Y3GaN2 in #194 | DFT (r2SCAN) | total magnetic moment per atom: 0.0 μ_B/atom